Simulation summary

With HSE06 hybrid DFT, we obtain for silver(I) tellurate (Ag2TeO4) (space group Cmmm, orthorhombic) a computed band gap of 0.94 eV.